DFT results

LAK on r2SCAN geometries run on a-InGaZnO4 at a low density of 4.75 g/cm³, In atom (bonded to 4 O; to 5 O without the defect; 3.73 Å from the defect) at an O vacancy holding two H (charge +2; as one H on metal and a hydroxyl; the missing O was bonded to 1 In, 1 Ga and 1 Zn; nearest metals Ga at 1.8 Å, In at 2.1 Å, Zn at 2.6 Å, Ga at 3.1 Å and Zn at 3.8 Å) (remark: such values missed their lab check, which had only other elements; a learned potential made the glass; the sign means little, as η is near 1) finished: ¹¹⁵In NMR quadrupolar coupling parameter C_Q = -292 MHz